DFT results

| Crystal | Symmetry | Method | Result |
|---|---|---|---|
| TiV5Fe6 | Cmmm | r²SCAN+SOC | m$_{orb}$(Ti) for M ∥ a -0.023 μB; m$_L$(Ti) with spins along the c direction -0.023 μB |
| rhombohedral MnO$_{13}$Te$_6$ | R$\bar{3}$, no. 148 | r²SCAN+SOC | m$_L$(Mn) with spins along the c direction 0.001 μB; m$_{orb}$(Mn) for M ∥ a 0.003 μB |
| trigonal MnPS$_3$ | P$\bar{3}$1m, no. 162 | r²SCAN+SOC | m$_L$(Mn) with spins along the c direction 0.004 μB; Mn orbital moment for magnetization along [1 $\bar{1}$ 0] 0.006 μB |
| rhombohedral Mn$_2$GaC (manganese gallium carbide) | R$\bar{3}$m, no. 166 | r²SCAN+SOC | m$_L$(Mn) with spins along the c direction 0.017 μB; m$_{orb}$(Mn) for M ∥ a 0.028 μB |
| Na2MnTe2 | Ibam | r²SCAN+SOC | m$_{orb}$(Mn) for M ∥ [−0.12 1 0] 0.039 μB; m$_{orb}$(Mn) for M ∥ [1 0.04 0] 0.036 μB |
| monoclinic TlMnCr$_2$O$_8$ (thallium manganese chromium oxide) | C2/m, no. 12 | r²SCAN+SOC | m$_{orb}$(Mn) for M ∥ [1 −0.03 0.33] -0.025 μB; m$_{orb}$(Mn) for M ∥ [−0.20 0.53 1] -0.005 μB |
| Fe2CoAl | Immm | r²SCAN+SOC | Fe orbital magnetic moment (spin quantization axis along b) 0.059 μB; m$_L$(Fe) with spins along the c direction 0.053 μB |
| orthorhombic Ni-Pt compound Ni$_5$Pt | Amm2, no. 38 | r²SCAN+SOC | m$_L$(Pt) with spins along the c direction 0.087 μB; m$_{orb}$(Pt) for M ∥ a 0.081 μB |